First-principles data

- orthorhombic Sr₂PbS₃ [Immm, No. 71]: WC atomic volume 26.7 Å^3/atom
- Sn2Cd2Se3Te [C2/m]: DFT (r2SCAN) unit cell dimension a 13.90 Å, b lattice parameter 4.247 Å, lattice parameter c 7.275 Å, density ρ 6.503 g/cc, average nearest-neighbor distance ⟨dNN⟩ 2.874 Å, conventional unit-cell parameter β 100.6 °